Q: What does RPBE at r²SCAN's lattice give for a B_i center in monoclinic hafnium(IV) oxide in P2_1/c (charge +3, C1 symmetry, local vibrational mode: the 3rd highest of 3, mostly of atoms other than the defect's B) (remark: its lab check passed, but had no case like this; the structure may be metastable in r2SCAN; may lie within the host's longitudinal optical band)?
A: The harmonic wavenumber is 846 cm-1.

Task: estimate the ωB97M-V/SMD//B3LYP-D4 result for the aqueous cleavage of the Si-C bond of SiF-CH2 at a corner of the cage Si4(CH2)6, whose other corners bear H (a cluster model of SiC) by water (in neat water with 3 additional explicit waters, associative route) (remark: this method missed its lab check; in ωB97M-V/SMD it lies below a neighboring minimum, so is no barrier from that side).
Answer: Gibbs energy of the second transition state relative to the separated reactants (2 H transfers, 25 °C) 146.9 kJ/mol

Q: What does HISS give for V_O near the interfaces of a HfO2/SiO2 bilayer on Si(110) (2.5 Å into the amorphous SiO2 from interface 1, the upper (110) face of Si against SiO2, at a site bonded to 2 Si, Fermi level at the VBM of Si, against O2 molecules) (remark: one site in one model; not converged with the cell's size; not checked against measurements)?
A: The formation energy (charge +2) is 4.91 eV and the formation energy (charge +1) is 6.48 eV.

Q: What does transition-state theory on ωB97M-V//r²SCAN+rVV10 give for the reaction [C4H11O3Si]* + Mo(CO)6 → [C4H11O3Si]Mo(CO)5* + CO at a full inhibitor layer of butyltrihydroxysilane (bound by Si(nBu)(OH)3 + OH* → SiC4H11O3* + H2O; 3.6 per nm²), less one molecule per cell, on amorphous Al2O3 with 7.2×10¹⁴ OH/cm² (in-plane cell area 1.11 nm², pressure of the gas 10 Pa) (remark: not checked against measurements; one patch of a glass that a learned potential made; the reference layer relaxed to a lower form; the slab has a lower form; with estimated vibrations)?
A: The Arrhenius activation energy of the reaction from the adsorbed state (250 °C) is 1.29 eV, the log10 of the rate constant of the reaction from the adsorbed state in s⁻¹ (250 °C) is 0.1, the log10 of the reverse rate constant in s⁻¹ (250 °C) is 7.2 and the log10 of the reaction probability per collision (250 °C) is -9.6.

Q: What does HSE06 on r²SCAN geometries give for an O atom (bonded to 3 Ga and 1 Zn at 1.87 to 2.18 Å) in gallium zinc oxide (amorphous, 5 Ga per 1 Zn) (pristine structure from quench run 1) (remark: such values missed their lab check; a learned potential made the glass)?
A: The quadrupole coupling C_Q of ¹⁷O is 2.73 MHz.

Q: What does CCSD(T)//ωB97X-D3(BJ) give for the gas-phase dissociative ionization e⁻ + GeMe2(NH2)2 → GeMe(NH2)2 + CH3⁺ + 2 e⁻ (remark: not checked against measurements)?
A: The thermochemical threshold energy at 0 K is 13.20 eV.

Task: estimate the optB88-vdW//rev-vdW-DF2 result for SiF4 adsorbed on C54-TiSi2(111) with Si termination (remark: the same calculation in rev-vdW-DF2 missed its lab check on binding energies).
Answer: harmonic free energy of adsorption at 10 Pa (200 °C) 0.81 eV, harmonic free energy of adsorption at 10 Pa (300 °C) 1.02 eV and harmonic free energy of adsorption at 10 Pa (400 °C) 1.22 eV

Task: estimate the LAK on r²SCAN geometries result for 0.781 at.% C-substituted Ge (Fd-3m, impurity density 3.4×10²⁰ cm⁻³) (periodically repeated neutral dopants, lattice constants fixed at the undoped r2SCAN values, no SOC, L-point conduction band edge) (remark: not checked against measurements).
Answer: shift of the valence band edge on doping (aligned at the host's cores) -0.009 eV, spectral weight kept by the valence band edge 98 %, share of the valence band edge on C 0.5 %, shift of the conduction band edge on doping (aligned at the host's cores) -0.057 eV, spectral weight kept by the conduction band edge 92 % and share of the conduction band edge on C 1.0 %

Q: What does RPBE give for an ordered substitutional alloy with Al occupying 1/16 of the Si sites in Si (elemental silicon) in Fd-3m (charge-neutral Si15Al cell with F-43m symmetry)?
A: The mean lattice constant a (of the host's cell) is 5.531 Å.

Task: estimate the B3LYP-D4/C-PCM with no outer waters result for [As(C2H3O2)(OH)2] dissolved in water (trigonal pyramidal, singlet, ligand bound by 1 carboxyl O; ligand, in any protonation state: acetate).
Answer: O-H bond length of the most positive H 0.973 Å, zero-point energy 203.8 kJ/mol and coordination number of As 3

Task: estimate the harmonic transition-state theory on rev-vdW-DF2 result for AlBr2Cl(ads) → AlBr2(ads) + Cl(ads) on Al-terminated Al3Ta(110) (remark: this method missed its lab check on barriers; no saddle was found on the path).
Answer: log10 of the forward rate constant in s⁻¹ (200 °C) 9.0, log10 of the forward rate constant in s⁻¹ (300 °C) 9.9, log10 of the forward rate constant in s⁻¹ (400 °C) 10.5 and log10 of the reaction probability per collision from the gas (300 °C) 0.0

Q: What does LAK on r²SCAN geometries give for a Ga atom (bonded to 4 O; 3.55 Å from the defect) at interstitial H (charge -1; as H on metal; nearest metals Zn at 1.6 Å, Zn at 1.8 Å, Zn at 1.9 Å, Zn at 3.3 Å and Zn at 3.4 Å) in gallium zinc oxide (amorphous, 1 Ga per 5 Zn) (remark: such values missed their lab check; a learned potential made the glass; usually not the lowest form at this charge)?
A: The quadrupole coupling C_Q of ⁷¹Ga is -22.5 MHz.